Simulation summary

Q: What does DFT (PBEsol) give for CuPd2Ir3 in P-3m1 (at 3 gigapascals)?
A: The density of states within about 0.2 eV of the Fermi energy is 1.319 states/eV per atom.

Q: What does LDA (VWN) give for ZnSbP in R3m?
A: The density of states within about 0.2 eV of the Fermi energy is 0.292 states/eV per atom and the Fermi-surface average of vF is 9.614 10⁵ m/s.

Task: estimate the BEEF-vdW result for Cs2WOBr5 in I4mm (remark: doubtful: a missing or small moment may come from starting with too little spin, or none).
Answer: density of states within about 0.2 eV of the Fermi energy 0.476 states/eV per atom

Q: What does DFT-LDA give for beta-ZrSi (uniaxially strained by +2.25% along [100], zero transverse strain)?
A: The density of states within about 0.2 eV of the Fermi energy is 0.270 states/eV per atom, the Fermi-surface average of vF is 4.698 10⁵ m/s, the E_strained − E_unstrained is 6.221 meV/atom and the applied uniaxial stress (σ > 0 for tension) is 5.200 GPa.

Task: estimate the MN12-L result for IrTa2 in I4/mmm (uniaxial strain ∥ [001]: -1%).
Answer: density of states within about 0.2 eV of the Fermi energy 0.971 states/eV per atom and Fermi-surface average of vF 3.567 10⁵ m/s

Q: What does HSE06 hybrid DFT give for A15 Mo3Si (remark: doubtful)?
A: The density of states within about 0.2 eV of the Fermi energy is 0.372 states/eV per atom.

Task: estimate the r2SCAN meta-GGA result for CuPt in Pmmn.
Answer: density of states within about 0.2 eV of the Fermi energy 0.488 states/eV per atom and Fermi-surface average of vF 5.965 10⁵ m/s

Task: estimate the GAM result for MoZr6 in R-3.
Answer: density of states within about 0.2 eV of the Fermi energy 1.309 states/eV per atom

Q: What does WC give for HgPdZrMg in F-43m?
A: The density of states within about 0.2 eV of the Fermi energy is 0.530 states/eV per atom and the Fermi-surface average of vF is 5.018 10⁵ m/s.

Q: What does r2SCAN meta-GGA give for Ag5ZrSc4 in P4/mmm?
A: The density of states within about 0.2 eV of the Fermi energy is 0.882 states/eV per atom.

Q: What does r2SCAN-L give for CrV2S4Se2 in P3m1 (+2.25% equibiaxial strain in (0001), other strain components zero)?
A: The density of states within about 0.2 eV of the Fermi energy is 0.455 states/eV per atom, the near-EF spin polarization is -1.11 % and the largest local magnetic moment (spin contribution) is 2.195 μB.

Q: What does DFT (PBEsol) give for CoPd2Cu4 in R3m (on the lattice of CoPd2Ni4)?
A: The density of states within about 0.2 eV of the Fermi energy is 0.628 states/eV per atom, the near-EF spin polarization is -42.11 % and the largest local magnetic moment (spin contribution) is 1.673 μB.

Task: estimate the DFT (PBEsol) result for Pd3CuIr4 in Fmm2.
Answer: density of states within about 0.2 eV of the Fermi energy 1.193 states/eV per atom

Task: estimate the r2SCAN meta-GGA result for Sc2Cu6Ge in C2/m (+3% uniaxial strain along [100]).
Answer: density of states within about 0.2 eV of the Fermi energy 0.411 states/eV per atom and applied uniaxial stress (σ > 0 for tension) 0.684 GPa

Task: estimate the DFT (PBEsol) result for YCoIr4 in Cmmm (at 5 GPa).
Answer: density of states within about 0.2 eV of the Fermi energy 1.298 states/eV per atom

Task: estimate the rSCAN result for Fe3UB2 in P6/mmm.
Answer: density of states within about 0.2 eV of the Fermi energy 0.479 states/eV per atom